* solid Ga(C13H20N2O2)Cl (C13H20N2O2 has SMILES CC([O-])=CC(C)=NCCCN=C(C)C=C(C)[O-]), molecular crystal, space group P-1, 2 formula units per primitive cell: rev-vdW-DF2 shortest intermolecular Ga···C distance 4.24 Å